Simulation summary

We ran r2SCAN+rVV10 on V2WSiGe5 (space group P1) and found that its D(E) averaged from about 0.2 eV below to about 0.2 eV above EF is 0.438 states/eV per atom.

When tetragonal YSc4Ni5 (space group P4/mmm, tetragonal) is calculated with PBEsol (remark: doubtful), the D(E) averaged from about 0.2 eV below to about 0.2 eV above EF is 0.615 states/eV per atom.

We ran r²SCAN on hexagonal PdSn (space group P6/mmm, hexagonal) (on the lattice of AgSn) (remark: doubtful) and found that its D(E) averaged from about 0.2 eV below to about 0.2 eV above EF is 0.660 states/eV per atom.

We ran PBEsol on tetragonal Sc2CoAl (space group P4/mmm, tetragonal) (on the lattice of Sc2CoIn) and found that its D(E) averaged from about 0.2 eV below to about 0.2 eV above EF is 0.541 states/eV per atom, its average Fermi velocity is 3.971 10⁵ m/s, its spin polarisation in the vicinity of the Fermi level is 15.02 %, its largest single-site spin moment (m_max) is 0.742 μ_B, its MCA energy (positive for easy-axis anisotropy) is -0.003 meV/atom and its magneto-crystalline anisotropy energy (MAE) per volume (positive values favour an easy axis) is -0.030 MJ/m³.

When hexagonal YPd2Al3 (space group P6/mmm, hexagonal) is calculated with HSE06, the D(E) averaged from about 0.2 eV below to about 0.2 eV above EF is 0.369 states/eV per atom.

We ran LDA on tetragonal FeIr4Zn2Sn (space group P4/mmm, tetragonal) and found that its D(E) averaged from about 0.2 eV below to about 0.2 eV above EF is 0.293 states/eV per atom, its spin polarisation in the vicinity of the Fermi level is 4.98 %, its shear modulus (VRH average) is 92.96 GPa, its polycrystalline Young's modulus (Hill) is 248.8 GPa, its elastic constant C11 is 401.1 GPa and its elastic constant C12 is 146.5 GPa.

When trigonal CoTiN2 (space group P3m1, trigonal) is calculated with PBEsol, the D(E) averaged from about 0.2 eV below to about 0.2 eV above EF is 0.508 states/eV per atom, the average Fermi velocity is 3.042 10⁵ m/s, the shear modulus (VRH average) is 99.74 GPa, the polycrystalline Young's modulus (Hill) is 265.7 GPa, the elastic constant C11 is 429.1 GPa and the elastic constant C12 is 186.7 GPa.

When rhombohedral Sc4IrAg2Zn (space group R-3m, rhombohedral) (at 8 GPa) is calculated with PBEsol, the D(E) averaged from about 0.2 eV below to about 0.2 eV above EF is 0.710 states/eV per atom.

When cubic LiScRhPt (space group F-43m, cubic) is calculated with LAK, the D(E) averaged from about 0.2 eV below to about 0.2 eV above EF is 0.332 states/eV per atom and the average Fermi velocity is 8.022 10⁵ m/s.

We ran r²SCAN on cubic MgTaCu4 (space group F-43m, cubic) (+1.5% biaxial strain in the (001) plane, other dimensions held) and found that its D(E) averaged from about 0.2 eV below to about 0.2 eV above EF is 0.645 states/eV per atom, its strain-induced change in total energy is 5.692 meV/atom and its average of the two in-plane principal stresses (tension taken as positive) is 4.625 GPa.

When tetragonal RhNiCu3Al5 (space group P4mm, tetragonal) (-1% biaxial strain in the (100) plane) is calculated with HSEsol, the D(E) averaged from about 0.2 eV below to about 0.2 eV above EF is 0.206 states/eV per atom, the strain-induced change in total energy is 0.185 meV/atom and the average of the two in-plane principal stresses (tension taken as positive) is -1.196 GPa.

We ran WC on tetragonal Y4AlS3 (space group I4/mmm, tetragonal) and found that its D(E) averaged from about 0.2 eV below to about 0.2 eV above EF is 0.291 states/eV per atom.

We ran rev-vdW-DF2 on orthorhombic Zr2Te (space group Cmcm, orthorhombic) (+3% biaxial strain in the (010) plane, other dimensions held) and found that its D(E) averaged from about 0.2 eV below to about 0.2 eV above EF is 0.793 states/eV per atom.

When HfTi2S2Se4 (space group P3m1) is calculated with rev-vdW-DF2, the D(E) averaged from about 0.2 eV below to about 0.2 eV above EF is 0.211 states/eV per atom, the shear modulus (VRH average) is 25.68 GPa, the polycrystalline Young's modulus (Hill) is 62.33 GPa, the elastic constant C11 is 117.8 GPa, the elastic constant C12 is 24.72 GPa and the elastic constant C13 is 11.29 GPa.

We ran LDA on orthorhombic Sr4Au3Sn (space group Pmm2, orthorhombic) and found that its D(E) averaged from about 0.2 eV below to about 0.2 eV above EF is 0.664 states/eV per atom.

When cubic HfMnIr2 (space group Fm-3m, cubic) is calculated with AM05, the D(E) averaged from about 0.2 eV below to about 0.2 eV above EF is 0.250 states/eV per atom, the average Fermi velocity is 4.195 10⁵ m/s, the spin polarisation in the vicinity of the Fermi level is -36.21 % and the largest single-site spin moment (m_max) is 3.741 μ_B.

When hexagonal Ti2SnN (space group P63/mmc, hexagonal) (+1% biaxial strain in the (0001) plane) is calculated with PBEsol, the D(E) averaged from about 0.2 eV below to about 0.2 eV above EF is 0.700 states/eV per atom, the strain-induced change in total energy is 1.939 meV/atom and the average of the two in-plane principal stresses (tension taken as positive) is 2.581 GPa.

We ran WC on tetragonal Ti3Co5Al2 (space group P4/mmm, tetragonal) (+2.4% biaxial strain in the (001) plane, other dimensions held) and found that its D(E) averaged from about 0.2 eV below to about 0.2 eV above EF is 0.715 states/eV per atom, its spin polarisation in the vicinity of the Fermi level is 22.03 % and its largest single-site spin moment (m_max) is 0.975 μ_B.

When tetragonal PbIn2Se2Te2 (space group I-4m2, tetragonal) is calculated with r²SCAN (remark: doubtful: the average over energy may be far from the value at the Fermi level itself, and can even change the other way), the D(E) averaged from about 0.2 eV below to about 0.2 eV above EF is 0.227 states/eV per atom.

We ran LDA+SOC on tetragonal La2Pd4GaAl3 (space group P-4m2, tetragonal) (-1.2% uniaxial strain along [001]) and found that its D(E) averaged from about 0.2 eV below to about 0.2 eV above EF is 0.639 states/eV per atom, its strain-induced change in total energy is 0.242 meV/atom and its uniaxial stress (tension positive) is -0.605 GPa.

We ran mTASK on monoclinic ordered As2S0.5Se2.5 (space group C2/m, monoclinic) and found that its D(E) averaged from about 0.2 eV below to about 0.2 eV above EF is 0.089 states/eV per atom.

When tetragonal MoGa (space group I41/amd, tetragonal) is calculated with WC, the D(E) averaged from about 0.2 eV below to about 0.2 eV above EF is 0.633 states/eV per atom.

When tetragonal Mn2RhAuSb2 (space group P-4m2, tetragonal) is calculated with r²SCAN, the D(E) averaged from about 0.2 eV below to about 0.2 eV above EF is 0.351 states/eV per atom, the spin polarisation in the vicinity of the Fermi level is 41.15 % and the largest single-site spin moment (m_max) is 4.145 μ_B.

When trigonal Nb2Ti3Cu4 (space group P-3m1, trigonal) (on the lattice of Nb2Ti3Mo4) is calculated with r²SCAN, the D(E) averaged from about 0.2 eV below to about 0.2 eV above EF is 1.406 states/eV per atom, the shear modulus (VRH average) is 12.13 GPa, the polycrystalline Young's modulus (Hill) is 34.99 GPa, the elastic constant C11 is 128.1 GPa, the elastic constant C12 is 95.02 GPa and the elastic constant C13 is 77.34 GPa.

When tetragonal Ti2Fe2Ir2SnAl (space group P-4m2, tetragonal) is calculated with AM05, the D(E) averaged from about 0.2 eV below to about 0.2 eV above EF is 0.454 states/eV per atom, the spin polarisation in the vicinity of the Fermi level is 86.55 % and the largest single-site spin moment (m_max) is 0.624 μ_B.

We ran revTPSS on tetragonal Nb2MnIn (space group P4/mmm, tetragonal) (-1.5% biaxial strain in the (001) plane) and found that its D(E) averaged from about 0.2 eV below to about 0.2 eV above EF is 0.734 states/eV per atom and its average Fermi velocity is 3.622 10⁵ m/s.

We ran revTPSS on tetragonal Pt5ZnP (space group P4/mmm, tetragonal) (at 10 GPa) and found that its D(E) averaged from about 0.2 eV below to about 0.2 eV above EF is 0.424 states/eV per atom.

We ran r²SCAN on TaAgCu (space group P4/nmm) (-0.5% uniaxial strain along [100]) and found that its D(E) averaged from about 0.2 eV below to about 0.2 eV above EF is 0.390 states/eV per atom, its strain-induced change in total energy is 0.245 meV/atom and its uniaxial stress (tension positive) is -1.054 GPa.

When trigonal CaMgCo2Si2 (space group P-3m1, trigonal) is calculated with TPSS, the D(E) averaged from about 0.2 eV below to about 0.2 eV above EF is 0.491 states/eV per atom, the spin polarisation in the vicinity of the Fermi level is -6.18 % and the largest single-site spin moment (m_max) is 0.447 μ_B.

When Mn2TiS4 (space group Cm) (-1.6% biaxial strain in the (001) plane) is calculated with r²SCAN, the D(E) averaged from about 0.2 eV below to about 0.2 eV above EF is 0.321 states/eV per atom, the spin polarisation in the vicinity of the Fermi level is 44.98 %, the largest single-site spin moment (m_max) is 4.285 μ_B, the strain-induced change in total energy is 3.780 meV/atom and the average of the two in-plane principal stresses (tension taken as positive) is -1.802 GPa.

We ran TASK on trigonal AgCu2LaBi2 (space group P-3m1, trigonal) and found that its D(E) averaged from about 0.2 eV below to about 0.2 eV above EF is 0.037 states/eV per atom.

When Ir4BSi (space group C2/m) is calculated with r²SCAN, the D(E) averaged from about 0.2 eV below to about 0.2 eV above EF is 0.540 states/eV per atom.